First-principles data

With HSE06 ΔSCF on r²SCAN+rVV10 geometries, we obtain for a surface Zn atom (bonded to 3 O, and to O of the adsorbate; 1.2 Å below the adsorbate-free surface's top heavy atom) beside the adsorbed product of the step O-InMe(dmp)* + H2O → O-In(OH)(dmp)* + CH4 (earlier: InMe2(dmp) binds at O-H and loses Me as CH4; dmp = 3-dimethylaminopropyl) on hydroxylated wurtzite ZnO(0001) (5.6 bridging OH/nm²) (coverage 0.92 per nm²) (remark: its lab check passed, but had no case like this; the slab has an unscreened polarization field; the slab's own field lowers the top's lines by roughly 0.2 eV against the substrate's; the product may have lower forms) a Zn 2p3/2 relative binding energy (substrate line set to zero) of 0.09 eV.